Computed values

[PET-OMat-S (machine-learned potential)] Ni2GaSb in Pmn21: E_f = -0.24 eV atom⁻¹